## Ba2ZrSnO6 (Fm-3m), lattice parameters set to Ba2TiSnO6 values
PBEsol results
mean distance to the closest neighbouring atom: 2.189 Å
average Zr-site bond length (6 nearest neighbors): 2.033 Å

## Zn2SSe (P-4m2), ε = -1.5% along [100], all other strain components zero
PBEsol results
mean distance to the closest neighbouring atom: 2.347 Å
shortest Zn–neighbor distance in the first coordination shell: 2.323 Å
maximum distance from Zn to its first-shell neighbors: 2.415 Å

## Ti3VWC5 (R3m), +3% [0001]/[1-100] shear strain
PBE results
mean distance to the closest neighbouring atom: 2.112 Å
shortest C–neighbor distance in the first coordination shell: 2.074 Å
maximum distance from C to its first-shell neighbors: 2.191 Å

## Au2H2PCl (Pm), lattice parameters set to Ag2H2PCl values
PBE+D3(BJ) results
mean distance to the closest neighbouring atom: 1.653 Å
average distance from the Au site to the atoms in its nearest-neighbour shell: 2.095 Å

## Zr2TiSSe5 (Cm), ε = +2% along [010], all other strain components zero
r2SCAN+D3(BJ) results
mean distance to the closest neighbouring atom: 2.582 Å
shortest S–neighbor distance in the first coordination shell: 2.432 Å
maximum distance from S to its first-shell neighbors: 2.557 Å

## InGa2N3 (Cm), (001)-plane biaxial strain: +3%, cell clamped out of plane
PBEsol results
mean distance to the closest neighbouring atom: 2.004 Å
shortest N–neighbor distance in the first coordination shell: 1.935 Å
maximum distance from N to its first-shell neighbors: 2.186 Å

## InCd3 (Pm-3m), lattice parameters set to NbCd3 values
PBEsol results
mean distance to the closest neighbouring atom: 2.988 Å
average In-site bond length (12 nearest neighbors): 2.988 Å

## W7Mo (C2/m), (001)-plane biaxial strain: +2.4%, cell clamped out of plane
r2SCAN results
mean distance to the closest neighbouring atom: 2.749 Å
shortest W–neighbor distance in the first coordination shell: 2.748 Å
maximum distance from W to its first-shell neighbors: 2.807 Å